ordered Ti0.75Zr0.25Ru [Pmmm], with the lattice vectors of Ti3NbRu4 | PBEsol | electrical resistivity at 300 K 5.8 micro-ohm cm
Ni1 Ti3 [P4/mmm] | OFR2 | calculated band gap Eg 0.00 eV
Mo1 S8 Ti1 W2 [P3m1] | GFN1-xTB (tight binding) (remark: doubtful: it relaxed to a cell whose proportions differ from the given one's by over 8%) | calculated band gap Eg 0.00 eV
Ag2 Ba1 S3 Se1 Si1 [P1] | r2SCAN | lattice parameter a 6.282 Å | b lattice parameter 6.318 Å | lattice constant c 6.323 Å | crystal density 4.809 g/cm^3 | average nearest-neighbor distance 2.388 Å | shortest bond length from Se to its first coordination sphere 2.288 Å
As2 Ge2 Te5 [P-3m1], (10-10) in-plane biaxial strain of -0.8% | rVV10 | strain energy per atom 0.915 meV per atom | mean in-plane stress (negative in compression) -0.652 GPa
Al1 Ga1 In1 P4 Y1 [Pm] | LDA | reciprocal of the direction-averaged inverse hole effective mass 0.790 m_e
KNa2POS3 [Cm] | r2SCAN | mean atomic volume 22.0 Å^3/atom
ZnTe [F-43m], +2.25% shear strain between [001] and [110] | PBEsol | wavenumber of the lowest-lying optical phonon at the Brillouin zone centre (negative if imaginary) 179.2 cm-1